When the etch reaction LaF3(s) + PEt3(g) → LaF3(PEt3)(g) of bulk LaF3 (P-3c1) is calculated with ωB97M-V//r²SCAN+rVV10 (remark: only r2SCAN+rVV10 has a lab check's verdict), the energy change of the overall reaction per etched atom is 3.77 eV. We ran LAK on r²SCAN geometries on heavily doped InGaZnO₄ (R3m) in which 1.4×10²¹ phosphorus atoms per cm³ replace 11.1% of the indium atoms (Ga/Zn layer-ordered crystal, periodic neutral dopants on Cs sites, pristine r2SCAN cell, no SOC) (remark: not checked against measurements; another form is close in energy, and other methods may prefer it; one dopant per cell can't show mixed charge states) and found that its host-band free-carrier count per dopant is 0.00.